PW91 predicts that Mo_{Ti} in TiHf2C3 (P2/m, #10) (site fraction 1/4) (remark: doubtful: it includes the strain energy of another functional's geometry) has an energy of substitution of 1.53 eV.

DFT-PBE predicts that Ga2InN3 (Cm, #8) has a minimum interatomic distance of 1.941 Å.

PBEsol+D3 predicts that the (100) facet of ordered CdS0.8Se0.2 (Imm2, #44) (4.2 Å slab) has an EA of 3.76 eV.

WC predicts that the (110) facet of Zn6K2O7 (P42/mnm, #136) (7.7 Å slab) (remark: doubtful: it includes the strain energy of another functional's geometry) has a surface formation energy of 0.97 J m⁻².

rev-vdW-DF2 gives the (10-10) surface of Nb2N3 (P-3m1) (10.4 Å film) a work function Φ of 3.74 eV.

DFT-PBEsol gives Te_{S} in FeLi2P2S6 (P312, #149) (Te doping level: 16.7%) a net μ_spin per cell of 4 μB and a highest spin moment of any atom of 3.227 μB.

PBE+D3(BJ) predicts that BiSbBr6 (C2, #5) has a density of 4.841 g/cm3, a mean nearest-neighbour distance of 2.835 Å, a lattice parameter a of 7.067 Å, a lattice constant b of 12.24 Å, a lattice parameter c of 6.831 Å and a β (conventional cell) of 109.9 degrees.

PBE+D3(BJ) gives Al6SbP2As3 (P31m, #157) a hole effective mass (harmonic mean over directions) of 0.329 m_e.

DFT-r2SCAN predicts that the (100) facet of Bi2MnCa (P4/nmm, #129) (9.0 Å slab) (remark: not the ground state; doubtful: it includes the strain energy of another functional's geometry) has a surface formation energy of 0.70 J m⁻².

As measured, the (110) surface of GaP (F-43m) has an ionisation energy of 5.98 eV (single crystal, (110) face, 1x1 surface). PBE0@PBE gives the (110) facet of zinc-blende gallium phosphide (F-43m, #216) (7.7 Å slab) an ionisation energy of 6.15 eV.

DFT-PBE predicts that ordered YTa0.5Nb0.5O4 (P1, #1) has a hole effective mass (harmonic mean over directions) of 1.895 m_e.

HSE06@PBE gives a sheet of 1T-SnSSe (5-layer slab) (remark: doubtful) an EA of 5.93 eV.

SevenNet-l3i5 (machine-learned potential) predicts that GdY5 (Amm2) has a lowest optical-branch frequency at the BZ center (negative for an imaginary mode) of 45.84 1/cm.

DFT-PBEsol gives a sheet of WS2 (tungsten disulfide) (at an in-plane biaxial strain of +1.2%) a lattice parameter a of 3.183 Å and a geometric thickness (center to center of the outermost atoms) of 3.111 Å.

DFT-PBE gives Al3In2CuO8 (P1, #1) (remark: doubtful) a DOS within ~0.4 eV of E_F of 0.111 states/eV per atom and a spin polarization ratio near the Fermi energy of -22.66 %.

DFT-PBEsol predicts that the (001) surface of RuPt4 (Immm) (20.7 Å film) has a mean nearest-neighbour distance of 2.680 Å, a film thickness t from the outermost nuclear positions of 19.02 Å and a minimum interatomic distance of 2.629 Å.

MACE-MPA-0 (machine-learned potential) gives the (11-20) facet of ZrSiC2 (P63mc, #186) (8.2 Å slab) a surface formation energy of 0.66 J m⁻².

DFT-PBEsol gives a sheet of Hf3S5Se (R3, #146) (2-layer slab) an ionisation energy of 6.19 eV.

DFT-PBEsol predicts that In_{Sn} in chalcopyrite SnCdSb2 (12.5% In-doped, under +0.75% (001) epitaxial strain) (remark: doubtful) has a lattice parameter c of 12.80 Å.

In experiments on LiNbO3 (R3c), the shear modulus is 68 GPa, the Young's modulus is 170 GPa, the C11 is 203 GPa (single crystal), the C12 is 53 GPa (trigonal, single crystal, 298 K), the C13 is 75 GPa (trigonal, single crystal, 293 K, ultrasonic) and the C33 is 245 GPa (single crystal). DFT-PBEsol predicts that trigonal lithium niobate has a G_H of 66.39 GPa, an E_Hill of 167.3 GPa, a C11 of 204.7 GPa, a C12 of 60.25 GPa, a C13 of 72.45 GPa and a C33 of 231.3 GPa.

PBE+D3(BJ) predicts that a sheet of InGa3Se4 (Cm) (1 layer) has a mean nearest-neighbour distance of 2.498 Å, a geometric thickness (center to center of the outermost atoms) of 5.106 Å, a lattice parameter a of 3.834 Å and a lattice constant b of 6.646 Å.

SevenNet-l3i5+D3(BJ) (machine-learned potential) predicts that H16As3PF4 (Cm, #8) has a formation energy from the elements of -0.33 eV per atom.

rev-vdW-DF2 predicts that a sheet of TlGaSeTe (R3m) (2 layers) has a calculated band gap of 0.28 eV.

DFT-PBEsol gives AgLiS (I4/mmm, #139) (remark: doubtful: it includes the strain energy of another functional's geometry) a formation energy from the elements of -0.63 eV per atom.

DFT-PBE gives Al_{Si} (site 1 of 2) in ordered Sn0.2Si0.3Ge0.5 (I-4m2, #119) (site fraction 1/9) (remark: doubtful: it includes the strain energy of another functional's geometry) an energy of substitution of 0.05 eV.

MACE-MPA-0+D3(BJ) (machine-learned potential) predicts that HgBaO2 (R-3m, #166) has a formation energy from the elements of -1.77 eV per atom.

DFT-PBE predicts that the (110) facet of ordered In0.25Al0.75 (Pmmm, #47) (7.2 Å slab) has a calculated band gap of 0.00 eV.

In the lab, Fe (Im-3m) shows a bulk modulus of 160 GPa (approximate). DFT-r2SCAN gives bcc iron (Im-3m, #229) (remark: doubtful) an incompressibility of 176 GPa.

HSE06@PBE gives Li3PS2Se2 (P-421m, #113) a calculated band gap of 2.97 eV.

DFT-r2SCAN predicts that the (010) facet of monoclinic sodium hydroxide (5.1 Å slab) has a surface formation energy of 0.57 J m⁻².

PW91 predicts that the (110) surface of HfNiSi (F-43m) (8.1 Å film) (remark: doubtful: the gap is so narrow that the bands may be crossed or inverted) has a calculated band gap of 0.14 eV.

DFT-r2SCAN predicts that Ti2Cr2AgCuS8 (Imm2, #44) has a density of 4.058 g/cm3, a mean nearest-neighbour distance of 2.358 Å, a lattice parameter a of 7.088 Å, a lattice constant b of 7.199 Å, a lattice parameter c of 10.07 Å and a mean separation ⟨d⟩ between copper and its 4 closest neighbors of 2.289 Å.